Simulation summary

At the LAK on r2SCAN geometries level, an H atom (neighbours In at 1.91 Å (which has 6 O), In at 2.06 Å (6 O); nearest O at 2.55 and 2.59 Å) at an O vacancy holding one H (charge +1; as H on metal; the missing O was bonded to 3 In and 1 Ga; nearest metals In at 2.3 Å, In at 2.4 Å, Ga at 2.4 Å, In at 2.5 Å and Ga at 2.8 Å) in amorphous InGaZnO_x (In/Ga/Zn molar ratio 2/3/1) (remark: such values missed their lab check, which had only other elements; a learned potential made the glass) shows a C_Q(²H) of 0.032 MHz and an EFG asymmetry parameter η of 0.63. According to LAK on r2SCAN geometries, an H atom (neighbours Ga at 1.64 Å (which has 3 O), In at 2.30 Å (5 O); nearest O at 2.83 and 2.85 Å) at an O vacancy holding one H (charge +1; as H on metal; the missing O was bonded to 3 In and 1 Ga; nearest metals Ga at 1.9 Å, In at 2.3 Å, In at 2.5 Å, In at 2.8 Å and In at 3.5 Å) in amorphous InGaZnO_x (In/Ga/Zn molar ratio 10/1/1) (remark: such values missed their lab check, which had only other elements; a learned potential made the glass) has a C_Q(²H) of 0.061 MHz and an EFG asymmetry parameter η of 0.17. At the r2SCAN level, an H atom (of a hydroxyl; nearest O at 0.983 and 1.89 Å; its O has Zn at 1.95 Å (which has 4 O), Zn at 2.00 Å (4 O)) at interstitial H (charge +1; as a hydroxyl; nearest metals Zn at 2.4 Å, Zn at 2.6 Å, Zn at 3.1 Å, Ga at 3.1 Å and Zn at 3.1 Å) in a-Ga-Zn-O (cation ratio Ga:Zn = 1:5) (remark: such values missed their lab check, which had only other elements; a learned potential made the glass) shows a C_Q(²H) of 0.240 MHz and an EFG asymmetry parameter η of 0.09. According to r2SCAN, an H atom (neighbours Ga at 1.55 Å (which has 3 O); nearest O at 2.52 and 2.59 Å) at an O vacancy with one H 2.3 Å away (charge -1; as H on metal; the missing O was bonded to 1 In and 2 Ga; the metals nearest to the vacant site are Ga at 1.7 Å, In at 1.7 Å, Ga at 2.2 Å, Zn at 3.2 Å and In at 3.2 Å) in amorphous InGaZnO_x (In/Ga/Zn molar ratio 2/1/1) (remark: such values missed their lab check, which had only other elements; a learned potential made the glass; it may ionize in a larger cell; metals trap two of the electrons, and in HSE06 such forms are almost never as stable as charge +1) has a C_Q(²H) of 0.081 MHz and an EFG asymmetry parameter η of 0.06. At the r2SCAN level, an H atom (neighbours Ga at 1.54 Å (which has 3 O); nearest O at 2.46 and 2.55 Å) at an O vacancy holding one H (charge +1; as H on metal; the missing O was bonded to 3 Ga; nearest metals Ga at 1.8 Å, Ga at 2.1 Å, Ga at 2.4 Å, Ga at 3.2 Å and Ga at 3.5 Å) in amorphous Ga2O3 (remark: such values missed their lab check, which had only other elements; a learned potential made the glass) shows a C_Q(²H) of 0.080 MHz and an EFG asymmetry parameter η of 0.03. At the HSE06 on r2SCAN geometries level, an H atom (of a hydroxyl; nearest O at 1.002 and 1.60 Å; its O has Zn at 1.98 Å (which has 3 O), Zn at 2.02 Å (4 O), Zn at 2.34 Å (6 O)) at interstitial H (charge -1; as a hydroxyl; nearest metals Zn at 2.4 Å, Zn at 2.5 Å, Zn at 2.7 Å, Zn at 2.8 Å and Zn at 2.8 Å) in a-In-Zn-O (cation ratio In:Zn = 1:5) (remark: such values missed their lab check, which had only other elements; a learned potential made the glass; it may ionize in a larger cell; metals trap two of the electrons, and in HSE06 such forms are almost never as stable as charge +1) shows a C_Q(²H) of 0.189 MHz and an EFG asymmetry parameter η of 0.07. According to r2SCAN, an H atom (of a hydroxyl; nearest O at 0.986 and 1.74 Å; its O has Ga at 1.86 Å (which has 4 O), In at 2.26 Å (5 O)) at interstitial H (charge -1; as a hydroxyl; nearest metals Ga at 2.4 Å, In at 2.7 Å, Ga at 2.8 Å, Ga at 3.1 Å and Ga at 3.2 Å) in a-In-Ga-O (cation ratio In:Ga = 1:2) (remark: such values missed their lab check, which had only other elements; a learned potential made the glass; metals trap two of the electrons, and in HSE06 such forms are almost never as stable as charge +1; includes a lasting rearrangement of the glass) has a C_Q(²H) of 0.230 MHz and an EFG asymmetry parameter η of 0.09. At the LAK on r2SCAN geometries level, an H atom (of a hydroxyl; nearest O at 0.967 and 2.63 Å; its O has Zn at 2.04 Å (which has 4 O), Ga at 2.15 Å (5 O), In at 2.31 Å (5 O)) at interstitial H (charge -1; as a hydroxyl; nearest metals Zn at 2.5 Å, Zn at 2.6 Å, Ga at 2.7 Å, In at 2.7 Å and In at 2.8 Å) in amorphous InGaZnO_x (In/Ga/Zn molar ratio 5/1/6) (remark: such values missed their lab check, which had only other elements; a learned potential made the glass; it may ionize in a larger cell; metals trap two of the electrons, and in HSE06 such forms are almost never as stable as charge +1; includes a lasting rearrangement of the glass) shows a C_Q(²H) of 0.296 MHz and an EFG asymmetry parameter η of 0.04. At the HSE06 on r2SCAN geometries level, an H atom (of a hydroxyl; nearest O at 0.978 and 1.75 Å; its O has Ga at 1.91 Å (which has 6 O), Ga at 2.13 Å (4 O), Ga at 2.18 Å (5 O)) at interstitial H (charge -1; as a hydroxyl; nearest metals Ga at 2.2 Å, Ga at 2.3 Å, Ga at 2.3 Å, Ga at 2.6 Å and Ga at 2.7 Å) in a-In-Ga-O (cation ratio In:Ga = 1:5) (remark: such values missed their lab check, which had only other elements; a learned potential made the glass; metals trap two of the electrons, and in HSE06 such forms are almost never as stable as charge +1; includes a lasting rearrangement of the glass) shows a C_Q(²H) of 0.246 MHz and an EFG asymmetry parameter η of 0.07. According to HSE06 on r2SCAN geometries, an H atom (neighbours Zn at 1.66 Å (which has 3 O), Zn at 1.69 Å (3 O); nearest O at 2.62 and 2.68 Å) at an O vacancy holding two H (charge 0; as two H on metals; the missing O was bonded to 1 Ga and 3 Zn; nearest metals Ga at 1.7 Å, Zn at 2.2 Å, Zn at 2.4 Å, Zn at 2.5 Å and Zn at 3.3 Å) in amorphous Ga-Zn oxide (Ga:Zn = 1:2) (remark: such values missed their lab check, which had only other elements; a learned potential made the glass; includes a lasting rearrangement of the glass) has a C_Q(²H) of -0.044 MHz and an EFG asymmetry parameter η of 0.81. According to r2SCAN, an H atom (neighbours Zn at 1.61 Å (which has 3 O), Ga at 1.79 Å (4 O); nearest O at 2.38 and 2.39 Å) at an O vacancy holding two H (charge 0; as two H on metals; the missing O was bonded to 1 Ga and 3 Zn; nearest metals Zn at 1.7 Å, Zn at 2.0 Å, Ga at 2.3 Å, Zn at 2.9 Å and Ga at 3.2 Å) in amorphous InGaZnO_x (In/Ga/Zn molar ratio 1/3/2) (remark: such values missed their lab check, which had only other elements; a learned potential made the glass) has a C_Q(²H) of 0.056 MHz and an EFG asymmetry parameter η of 0.49. According to r2SCAN, an H atom (of a hydroxyl; nearest O at 0.978 and 1.93 Å; its O has Ga at 2.12 Å (which has 4 O), In at 2.15 Å (6 O), In at 2.24 Å (6 O)) at an O vacancy holding two H (charge +2; as one H on metal and a hydroxyl; the missing O was bonded to 2 In and 2 Ga; nearest metals Ga at 2.0 Å, In at 2.3 Å, Ga at 2.3 Å, In at 3.0 Å and In at 3.3 Å) in a-In-Ga-O (cation ratio In:Ga = 1:1) (remark: such values missed their lab check, which had only other elements; a learned potential made the glass) has a C_Q(²H) of 0.254 MHz and an EFG asymmetry parameter η of 0.01. According to HSE06 on r2SCAN geometries, an H atom (neighbours Ga at 1.61 Å (which has 3 O), Zn at 1.87 Å (3 O); nearest O at 2.77 and 2.78 Å) at an O vacancy holding two H (charge 0; as two H on metals; the missing O was bonded to 1 Ga and 2 Zn; nearest metals Ga at 1.9 Å, Zn at 1.9 Å, Zn at 2.1 Å, Zn at 3.1 Å and Ga at 3.3 Å) in amorphous InGaZnO_x (In/Ga/Zn molar ratio 1/1/2) (remark: such values missed their lab check, which had only other elements; a learned potential made the glass) has a C_Q(²H) of 0.077 MHz and an EFG asymmetry parameter η of 0.15. At the LAK on r2SCAN geometries level, an H atom (of a hydroxyl; nearest O at 1.006 and 1.57 Å; its O has In at 2.09 Å (which has 7 O), In at 2.19 Å (6 O), In at 2.36 Å (6 O)) at interstitial H (charge +1; as a hydroxyl; nearest metals In at 2.3 Å, In at 2.5 Å, In at 2.8 Å, In at 2.8 Å and In at 2.8 Å) in a-In-Ga-O (cation ratio In:Ga = 2:1) (remark: such values missed their lab check, which had only other elements; a learned potential made the glass) shows a C_Q(²H) of 0.170 MHz and an EFG asymmetry parameter η of 0.06. According to r2SCAN, an H atom (of a hydroxyl; nearest O at 0.969 and 2.52 Å; its O has Zn at 1.96 Å (which has 4 O), Zn at 2.01 Å (4 O)) at interstitial H (charge -1; as a hydroxyl; nearest metals Ga at 2.3 Å, Zn at 2.3 Å, Zn at 2.6 Å, Zn at 2.7 Å and Zn at 2.8 Å) in amorphous InGaZnO_x (In/Ga/Zn molar ratio 1/3/6) (remark: such values missed their lab check, which had only other elements; a learned potential made the glass; metals trap two of the electrons, and in HSE06 such forms are almost never as stable as charge +1) has a C_Q(²H) of 0.284 MHz and an EFG asymmetry parameter η of 0.01. At the r2SCAN level, an H atom (neighbours Zn at 1.60 Å (which has 3 O), Zn at 1.71 Å (3 O); nearest O at 2.63 and 2.75 Å) at an O vacancy holding one H (charge -1; as H on metal; the missing O was bonded to 1 In and 3 Zn; nearest metals Zn at 1.9 Å, Zn at 2.1 Å, In at 2.3 Å, Zn at 2.4 Å and Zn at 2.8 Å) in amorphous In-Zn oxide (In:Zn = 1:2) (remark: such values missed their lab check, which had only other elements; a learned potential made the glass; it may ionize in a larger cell; metals trap two of the electrons, and in HSE06 such forms are almost never as stable as charge +1) shows a C_Q(²H) of 0.062 MHz and an EFG asymmetry parameter η of 0.42.